Computed values

| Compound | Symmetry | Case | Functional | Remark | Result |
|---|---|---|---|---|---|
| alpha-quartz SiO2 | - | substitutional Au impurity at the Si site (Au_Si), charge 0, spin 1/2, about C1 symmetry, nucleus: Au with 4 O at 1.88 to 1.92 Å, part of the defect, 1.88 Å from the atom with the most spin | PBEsol on HSE06 geometries | - | local spin population from Voronoi analysis 0.262 electrons |
| diamond cubic Si | - | substitutional Fe atom (Fe_Si), charge +1, spin 3/2, about Cs symmetry, nucleus: Si with 3 Si at 2.33 to 2.37 Å and 1 Fe at 2.36 Å, 2.36 Å from the atom with the most spin | r²SCAN on HSE06 geometries | not fully relaxed; another electronic state than HSE06's; may be spin-contaminated; sensitive to the k-mesh | local spin population from Voronoi analysis 0.100 electrons |
| β-Si3N4 | - | substitutional Cr impurity at the Si site (Cr_Si), charge -2, spin 2, about Cs symmetry, nucleus: Cr with 4 N at 1.94 to 2.00 Å, part of the defect and with the most spin | r²SCAN on HSE06 geometries | - | local spin population from Voronoi analysis 3.421 electrons |
| 4H-SiC | P63mc | interstitial B atom (B_i), 4H polytype, charge +2, spin 1/2, about C3v symmetry, nucleus: Si with 4 C at 1.88 to 1.91 Å, 3.93 Å from the atom with the most spin, mean of 3 alike | DFT-HSE06 | - | local spin population from Voronoi analysis 0.004 electrons; s-projected spin magnetization within the atom's PAW sphere 0.001 electrons; d-orbital spin population in the atom's PAW sphere 0.001 electrons |
| HfO2 | Pca21 | Si on Hf's site, charge +1, spin 1/2, about C1 symmetry, nucleus: Hf with 7 O at 2.01 to 2.48 Å, 2.48 Å from the atom with the most spin | DD-PBE0 on HSE06 geometries | the electron may be partly the host's own | local spin population from Voronoi analysis -0.004 electrons |